Calculated properties

crystal & system & theory & remark & mean energy of the majority-spin Mo d level in the conduction band above the valence band edge [eV] & E_min(Mo d, majority spin, CB) − E_VBM [eV] & top of the spin-majority Mo d-derived band in the CB, measured from the VBM [eV] & fractional occupation of the majority-spin Mo d level in the CB [%] & Mo site-projected fraction of the majority-channel Mo d-like CB states [%] \\
\hline
Mo-doped α-Ga2O3 (R-3c) with 6.25% of the Ga sites substituted (2.6×10²¹ cm⁻³) & periodic array of neutral dopants, at the undoped r2SCAN lattice, no spin-orbit coupling & LAK on r2SCAN geometries & not checked against measurements & 7.12 & 6.81 & 7.55 & 0.0 & 45 \\